First-principles data

Sr₂ZrGeO₆ (space group P6₃/mmc) by r2SCAN meta-GGA => calculated least direct gap 4.43 eV
Na2Li6PtO6 (space group R-3) by HSE06 hybrid DFT => calculated least direct gap 3.80 eV
RbBaMg3As3 (space group P4/nmm) by HSE06 hybrid DFT => calculated least direct gap 1.62 eV
Rb2AgCl3 (space group Pnma) by HSEsol => calculated least direct gap 4.36 eV, density 3.58 g/cm³, energy above competing phases -18 meV/atom
Na₃AcCl₆ (space group P2₁/c) by HSE06 hybrid DFT => calculated least direct gap 6.36 eV, density 2.94 g/cm³, energy above competing phases 66 meV/atom
RuSi₄P₄ (space group C2) by HSE06 hybrid DFT => calculated least direct gap 1.94 eV
Rb₂KAuSe₂ (space group R3m) by HSE06 hybrid DFT => calculated least direct gap 3.43 eV
Na₂Pd₂PtS₄ (space group Immm) by HSE06 hybrid DFT => calculated least direct gap 1.97 eV